C1 O4 Si1 (P2₁, no. 4), biaxially strained by +2.4% in the (010) plane / GGA-PBE / strain-induced change in total energy 6.043 meV per atom / avg. in-plane stress (+ = tension) 3.783 GPa
Al9 Nb2 Ta1 Ti4 (Pmmm, no. 47), biaxially strained by +2% in the (010) plane / LDA / unit-cell parameter a 5.664 Å / b-axis lattice constant 5.497 Å / unit-cell parameter c 8.238 Å / density 5.186 g/cc / nearest-neighbor distance averaged over all atoms 2.744 Å / shortest Ti nearest-neighbour distance 2.749 Å
AuBiTe2O8 (P2) / HSE06@PBE / calculated direct gap E_g,dir 2.095 eV
C (carbon), atomically thin sheet / GGA-PBEsol (remark: doubtful) / work function Φ 4.31 eV
Zn2STe (P3m1) / SevenNet-0 (machine-learned potential) / average volume per atom 24.8 Å3/atom
Al1 B3 P4 (P4̄3m, no. 215) / GFN1-xTB (tight binding) / average volume per atom 14.3 Å3/atom
marcasite-type osmium diphosphide, uniaxial strain ∥ [010]: -0.8% / GW (G0W0 from PBE) / calculated direct gap E_g,dir 1.022 eV
In1 N2 Y1 (P4/mmm, no. 123) / GGA-PBEsol / bulk modulus B_0 166 GPa
cubic molybdenum trioxide, keeping the ReO₃ lattice / GGA-PBEsol / calculated electronic band gap 0.00 eV; vs lab value: unstrained MoO3 (Pnma): band gap 2.9 eV
Ta1 Zr1 (P4/mmm, no. 123) / LDA / ΔE_f 0.20 eV/atom
Ca4 In2 Mn2 O11 (P4/mmm, no. 123) / GGA-PBE (remark: not the ground state) / average volume per atom 12.6 Å3/atom
Ag1 Cu3 Ni2 Sn2 (Pm, no. 6), biaxially strained by +2% in the (001) plane / SevenNet-l3i5 (machine-learned potential) / average volume per atom 14.9 Å3/atom
Ge1 Ni3 Pt1 Si3 (Pm, no. 6), +3% strain along [100], no Poisson relaxation / GGA-PBEsol / nearest-neighbor distance averaged over all atoms 2.338 Å / shortest Ge nearest-neighbour distance 2.378 Å / largest Ge–ligand distance in the first coordination shell 2.588 Å
Al1 Co1 Cu2 (Immm, no. 71), biaxially strained by -0.75% in the (001) plane / PET-OMat-S (machine-learned potential) / average volume per atom 11.8 Å3/atom
Hf1 Se4 Zr1, atomically thin sheet, biaxially strained in plane by +1.6% / r²SCAN / E_vac − E_CBM 5.03 eV
Ta2NbPO10 (Amm2) / GGA-PBE / ΔE_f -2.48 eV/atom
Mo2 Se1 Te3 (P3m1, no. 156), uniaxial strain ∥ [0001]: +1% / rVV10 (remark: without LO-TO splitting) / top zone-centre optical mode 295 cm-1
CdHg2Te3 (C2), +1.5% uniaxial strain along [100] / PET-OMAD-S (machine-learned potential) / average volume per atom 30.3 Å3/atom
rock-salt tin antimonide / r2SCAN+D3(BJ) / DOS within ~0.2 eV of E_F 0.363 states/eV per atom / mean carrier speed at the Fermi energy 14.97 10⁵ m/s / Voigt–Reuss–Hill shear modulus 31.87 GPa / Young's modulus (Voigt–Reuss–Hill average) 81.65 GPa / C11 144.7 GPa / C12 20.83 GPa
Hf3 O8 Zr1 (P1, no. 1) / SCAN (remark: doubtful: it includes the strain energy of another functional's geometry) / ΔE_f -3.89 eV/atom
CuMnSb (I-4m2), +2.25% biaxial strain in the (110) plane / GGA-PBE / magnetization M 0.00 μB/atom
Mg5 S4 Se4 Zn3 (Cm, no. 8) / PET-MAD-S 1.6 (machine-learned potential) (remark: without LO-TO splitting) / top zone-centre optical mode 383 cm-1
Co1 Fe1 (R3̄m, no. 166), +1.5% strain along [0001], no Poisson relaxation / GGA-PBEsol / mean carrier speed at the Fermi energy 2.763 10⁵ m/s / highest spin magnetic moment among all atomic sites 2.388 μB / strain-induced change in total energy 2.262 meV per atom / uniaxial stress (tension positive) 5.261 GPa; vs lab value: unstrained Co1 Fe1 (Pm-3m): ordered moment 2.8 μB (for Fe, ordered alloy, approximate, neutron diffraction and magnetization)
Ca1 F2 Na2 O1 (P4/mmm, no. 123), uniaxial strain ∥ [001]: +0.5% / PET-MAD-S 1.6+D3(BJ) (machine-learned potential) / average volume per atom 16.2 Å3/atom